r²SCAN run on CuAu-ordered GaAlAs2 (P-4m2), vanadium (V, which isn't a vacancy) on Al's site, an ordered alloy finished: Bader charge of the V atom in charge state 0 = 1.23 e, Bader charge of the V atom in charge state -1 = 1.11 e
rev-vdW-DF2 run on SiHCl3 adsorbed on the Ni/Si-terminated (111) surface of NiSi precovered with 1.3 iPr-amd per nm², 1.54 nm² cell, iPr-amd: N,N'-diisopropylacetamidinate (remark: this method missed its lab check on clean surfaces) finished: adsorption energy E_ads (negative = bound) = -0.48 eV
transition-state theory on RPBE//r2SCAN+rVV10 run on AlN(0001) with H background coverage around the reaction site, reaction OH* + H* → H2O(g) (recombinative desorption) at two neighbouring top atoms (Al-OH and Al-H), H on 3 of every 4 surface atoms, 1.00 nm² slab cell (remark: r2SCAN+rVV10 missed its lab check on barriers; a higher saddle may lie on the way; the products lie above the transition state) finished: common logarithm of the reaction rate constant over the barrier (s⁻¹) at T = 1100 °C = 5.3, common logarithm of the reaction rate constant over the barrier (s⁻¹) at T = 1350 °C = 6.5, common logarithm of the reaction rate constant over the barrier (s⁻¹) at T = 1600 °C = 7.3
rev-vdW-DF2//r2SCAN+rVV10 run on fluorinated rutile SnO2(110), with 9.3 F per nm², reaction Sn* + 4 F* + 3 CH4(g) → Sn vacancy + SnF(CH3)3(g) + 3 HF(g) at a top Sn atom (originally bonded to 5 O and 1 F), 1.29 nm² cell (remark: r2SCAN+rVV10 missed its lab check on which materials etch; sensitive to the slab's thickness) finished: overall ΔE per removed atom = 6.60 eV
HSE06 on r2SCAN geometries run on amorphous indium gallium zinc oxide with an atomic ratio of In:Ga:Zn = 1:2:1, Ga atom (bonded to 4 O; 2.69 Å from the defect) at an O vacancy (charge +2; the missing O was bonded to 2 Ga and 1 Zn; nearest metals Ga at 2.5 Å, Zn at 2.7 Å, Ga at 2.7 Å, Ga at 2.9 Å and Ga at 3.1 Å) (remark: such values missed their lab check; a learned potential made the glass) finished: C_Q(⁷¹Ga) = 28.9 MHz
r2SCAN+rVV10 run on α-cristobalite SiO2(101) with 4.9 single silanols per nm², band of the O-H stretch of weakly hydrogen-bonded OH bonded to Si (one mode per cell) at the reacting site after the step O-H* + Hf(MeCp)2Me(OMe) → O-Hf(MeCp)Me(OMe)* + MeCpH, 1.6 nm² cell (remark: not checked against measurements; the product may have lower forms) finished: IR band intensity per simulation cell (electric field along the surface normal) = 0.4 km/mol
ωB97M-V with measured sublimation enthalpies run on reaction Ru(chd)(CO)3(g) + O3(g) → Ru(s) + C6H6(g) + 3 CO2(g) + H2(g), chd: 1,3-cyclohexadiene (remark: this method missed its lab check) finished: change in enthalpy on reaction, ΔH, at 298 K = -9.53 eV
PBEsol ΔSCF on r2SCAN+rVV10 geometries run on bare monoclinic-phase ZrO2 (-111) substrate, C atom (bonded to 3 H and C; one of 3 alike) of intact adsorbed dicobalt hexacarbonyl tert-butylacetylene, coverage 0.75 × 10¹⁴ cm⁻² (remark: not checked against measurements; at best metastable, as a reacted form is lower) finished: core-level C 1s binding-energy shift (relative to C bonded to 3 H and C in gaseous CCTBA) = -1.15 eV
HSE run on cubic Sc2O3 (Ia-3), vacancy of Sc, on the Sc site with 6 O neighbours at a mean 2.12 Å, net spin 0 μB at charge +1 and 1 μB at charge 0 (remark: the spin is unsure; may be a broken-symmetry spin state; such values missed their lab check) finished: 0 K emission peak width (FWHM) for capture of a CBM electron by the +1 charge state = 0.61 eV
r2SCAN ΔSCF run on amorphous indium gallium zinc oxide with an atomic ratio of In:Ga:Zn = 2:3:1, nearest metal to an H on metal at interstitial H (charge -1) (remark: not checked against measurements; a learned potential made the glass; most sites include a lasting rearrangement of the glass; most sites probably have a lower form) finished: 1σ of the Ga 2p CLS (N = 15 sites with Ga as that atom) = 0.26 eV
HSE06 ΔSCF on r2SCAN+rVV10 geometries run on surface-hydroxylated (0001) α-Al2O3 (areal density of bridging OH = 15.3 nm⁻²), Hf atom (in a molecule with no bond to the surface; bonded to 4 N) of intact adsorbed Hf(NEt2)4, coverage 0.73 × 10¹⁴ cm⁻² (remark: not checked against measurements; less sure for a transition metal in a compound) finished: core-level Hf 4f7/2 binding-energy shift (relative to Hf bonded to 4 N in gaseous Hf(NEt2)4) = -0.48 eV
PBEsol on HSE06 geometries run on monoclinic HfO2 (#14), Ta-Sr pair (Ta_{Hf}–Sr_{Hf}), charge 0, spin 1/2, about C1 symmetry, nucleus: O with 2 Hf at 2.03 to 2.09 Å, 1 O at 2.08 Å and 1 Sr at 2.37 Å, with the most spin finished: isotropic part of the ¹⁷O hyperfine tensor = -36.4 MHz, electron–nuclear dipolar coupling constant T for ¹⁷O (A∥ = A_iso + 2T) = -75.1 MHz, ¹⁷O nuclear quadrupole coupling e²Qq/h = -7.05 MHz, atomic spin population (Voronoi partitioning) = 0.474 electrons
rev-vdW-DF2 run on an adlayer of CN on Rh(100), 1.16 nm² cell finished: work function at a coverage of 13.8 per nm² = 9.00 eV, average Bader charge per adsorbate at a coverage of 13.8 nm⁻² = -0.33 e
PBEsol ΔSCF on HSE06 geometries run on SiO2 on strained Si0.75Ge0.25(001) lattice-matched in plane to Si, Si atom (bonded to 2 Si at 2.35 Å and 1 Ge at 2.55 Å; 2.0 Å from the defect's centre; 7.9 Å into the Si0.75Ge0.25 from the interface) at a Si vacancy (charge 0; 8.9 Å into the Si0.75Ge0.25 from the interface) in a stack (remark: atoms' shifts narrowly missed their lab check; one small model of the interface; the alloy is an ordered stand-in; the frozen core made Si's shifts 12% too large in test molecules) finished: Si 2p final-state shift vs. the average peak position in the interior of the pristine Si0.75Ge0.25 = -0.44 eV
r²SCAN run on Ta on Pd's site in amorphous Pd80Si20, mean over sites (remark: not checked against measurements; a learned potential made the glass) finished: substitution energy relative to bulk Ta and bulk Pd = 0.02 eV
r2SCAN-D4//ωB97X-D3(BJ) run on the reactant complex of the gas-phase ligand exchange Nb((CH3)3CN)(N(CH3)2)3 + BCl3 → Nb((CH3)3CN)(N(CH3)2)2Cl + BCl2N(CH3)2, singlet (remark: not checked against measurements) finished: ΔH(298 K) relative to separated reactants = -159.7 kJ/mol
PBE0-D3(BJ) on r2SCAN+rVV10 geometries run on InGaZnO4 in non-crystalline form, reaction Zn-O + H2 → Zn-H + H-O of one molecule with one Zn-O bond, attack on Zn in one ZnO5 unit, breaking a representative 2.06 Å bond to O with 2 Zn and 2 In neighbors at 84°, 115° and 138° to that bond (remark: not checked against measurements; a learned potential made the glass; the search is unsure in glasses with a metal) finished: energy of the unreacted molecule adjacent to the bond vs. the isolated molecule and guest-free glass = 0.50 eV
r2SCAN on HSE06 geometries run on zinc-blende SiGe, Ta incorporated on the Si sublattice, ordered alloy, q = -1, S = 1, approximately Td symmetry finished: combined contribution of all germanium atoms to the net spin magnetisation = 0.34 electrons, combined contribution of all silicon atoms to the net spin magnetisation = 0.33 electrons, combined contribution of all tantalum atoms to the net spin magnetisation = 1.33 electrons
transition-state theory on HSE06-D3(BJ)//r2SCAN+rVV10 run on H-terminated Si(001)-(2×1) except at the reaction site, reaction PCl3(g) → PCl2* + Cl* (dissociative adsorption) at neighbouring atoms of two dimers in one row (bare Si and bare Si), surface cell area 2.36 nm² (remark: r2SCAN+rVV10 missed its lab check on barriers) finished: log10 of the rate constant in s⁻¹ from the adsorbed state at 400 °C = 11.7, log10 of the rate constant in s⁻¹ from the adsorbed state at 600 °C = 11.9, log10 of the rate constant in s⁻¹ from the adsorbed state at 800 °C = 12.0, log10 of the rate constant in s⁻¹ from the adsorbed state at 1000 °C = 12.1
HSE run on Al2SbAs (#115), Pd interstitial defect, chemically ordered alloy finished: nearest-neighbour Pd–Al distance, charge state +1 = 2.64 angstrom, nearest-neighbour Pd–Al distance, charge state 0 = 2.50 angstrom
r2SCAN-D4//ωB97X-D3(BJ) run on ligand redistribution MoI4(g) + BCl3(g) → MoClI3(g) + BCl2I(g) (remark: not checked against measurements) finished: TS enthalpy at 298 K vs. separated reactants (triplet path, step 1 of 2) = 22.7 kJ/mol
r²SCAN run on zinc-blende SiC, migration of the Mo interstitial, path: the lowest for long-range travel, charge 0 (remark: not checked against measurements) finished: migration barrier at a hydrostatic volumetric strain of -1.5% = 2.404 eV, migration barrier at a hydrostatic volumetric strain of +1.5% = 2.370 eV, lowest migration barrier over all orientations under -2% biaxial strain in the (001) plane = 2.328 eV, lowest migration barrier over all orientations under +2% biaxial strain in the (001) plane = 2.299 eV, lowest migration barrier over all orientations with uniaxial stress along [110] giving -1% strain = 2.339 eV, lowest migration barrier over all orientations with uniaxial stress along [110] giving +1% strain = 2.309 eV
DD-PBE0 on HSE06 geometries run on HfZrO4 (#7), Ta-Sc pair (Ta_{Hf}–Sc_{Hf}), polar orthorhombic phase, Hf and Zr in alternate (001) planes, charge +1, spin 1/2, about C1 symmetry, nucleus: Ta with 7 O at 1.92 to 2.24 Å, part of the defect, 4.35 Å from the atom with the most spin (remark: transition-metal guests' couplings missed their lab check; the PAW potential made test molecules' isotropic parts too large; the isotropic part lacks core polarization) finished: ¹⁸¹Ta isotropic hyperfine constant a = 1.38 MHz
DD-PBE0 on HSE06 geometries run on GaN, Mn-Al pair (Mn_{Ga}–Al_{Ga}), charge +1, spin 3/2, about C1 symmetry, nucleus: N with 1 Mn at 1.88 Å and 3 Ga at 2.00 to 2.01 Å, 1.88 Å from the atom with the most spin finished: ¹⁴N isotropic hyperfine coupling constant = -3.20 MHz, ¹⁴N anisotropic hyperfine constant b (A∥ = a + 2b) = -2.14 MHz, CQ(¹⁴N) = 1.33 MHz, atomic spin population (Voronoi partitioning) = -0.073 electrons
PW6B95-D3(BJ)//ωB97X-D3(BJ) run on ligand redistribution Hf(CH3)I3(g) + Al(CH3)3(g) → Hf(CH3)2I2(g) + Al(CH3)2I(g) (remark: not checked against measurements) finished: enthalpy change of the reaction at 298 K = 24.6 kJ/mol
harmonic transition-state theory on optB88-vdW//rev-vdW-DF2 run on reaction SiH3N(CH3)2* → SiH2N(CH3)2* + H* on Si-terminated CoSi2(111) precovered with 2.7 Me-amd per nm², 1.49 nm² cell, Me-amd: N,N'-dimethylacetamidinate (remark: the same calculation in rev-vdW-DF2 missed its lab check on clean surfaces' barriers; an adsorbed state may be short-lived; the layer has a lower arrangement that the search missed; may be too fast, as any rise to the separated fragments isn't counted) finished: log10 k_fwd (s⁻¹) at 200 °C = 3.7, log10 k_fwd (s⁻¹) at 300 °C = 5.0, log10 k_fwd (s⁻¹) at 400 °C = 6.0
r2SCAN on HSE06 geometries run on MgO, vacancy-Na pair (V_{Mg}–Na_{Mg}), charge +1, spin 2, about C2v symmetry, nucleus: O with 4 Mg at 2.02 to 2.21 Å and 1 Na at 2.25 Å, with the most spin, mean of 2 alike (remark: in a test radical the isotropic part was over 25% off the all-electron value) finished: isotropic part of the ¹⁷O hyperfine tensor = -20.6 MHz, electron–nuclear dipolar coupling constant T for ¹⁷O (A∥ = A_iso + 2T) = -24.9 MHz
harmonic transition-state theory on rev-vdW-DF2 run on the reaction MoF2* + H* → MoF* + HF* on Mo(321) (remark: this method missed its lab check on barriers) finished: 200 °C forward rate constant per site at unit coverages, log10(k/s⁻¹) = -6.3, 300 °C forward rate constant per site at unit coverages, log10(k/s⁻¹) = -2.8, 400 °C forward rate constant per site at unit coverages, log10(k/s⁻¹) = -0.3, log10 kb (s⁻¹ per site, unit coverages) at 300 °C = 9.1
r²SCAN run on manganese substituted on a Ti site at the CSL interface between C54-type TiSi2(001) and Si-terminated 3C-SiC(111), area per solute 0.59 nm², commensurate at 3:7 surface cells, twist angle of 10.7°, in-plane strains of 1.6% and 1% in SiC, lattice axes labelled a < b < c (remark: not checked against measurements; an idealized interface, with no sites tried inside the SiC; includes a transfer of charge that parted faces wouldn't have) finished: ΔE_seg (substitutional site in bulk TiSi2 → SiC fracture surface, < 0 if bound) = 0.21 eV
PBE0-D3(BJ) on r2SCAN+rVV10 geometries run on TeO2 in non-crystalline form, reaction Te-O + NH3 → Te-NH2 + H-O of one molecule with one Te-O bond, for one 2.12 Å Te–O bond selected for low product energy, attacked Te coordinated by 4 O, leaving O by 2 Te, Te–O–Te angle 141° (remark: the same calculation in r2SCAN+rVV10 missed its lab check on reaction energies; a learned potential made the glass; other bonds change too) finished: reaction energy relative to the gas-phase molecule and the pristine glass (negative = exothermic) = -0.21 eV
r2SCAN+rVV10 run on short-circuited TiC(110)/wurtzite AlN(0001)/TiC(110) capacitor, thickness 8 cation planes, NaCl-type TiC strained to the film, monodomain (remark: not checked against measurements; an electrode reconstructed; an interface reacted) finished: electric field across the film thickness (negative when opposing the polarisation) = -2.4 MV/cm
r²SCAN run on amorphous Ga-Zn-O with Ga:Zn = 1:2, Ga atom (bonded to 4 O; 3.47 Å from the defect) at an O vacancy (charge 0; the missing O was bonded to 1 Ga and 2 Zn; nearest metals Zn at 1.3 Å, Ga at 1.6 Å, Zn at 1.7 Å, Zn at 3.4 Å and Ga at 3.5 Å) (remark: such values missed their lab check; a learned potential made the glass) finished: C_Q(⁷¹Ga) = -17.6 MHz, quadrupolar asymmetry parameter ηQ = 0.88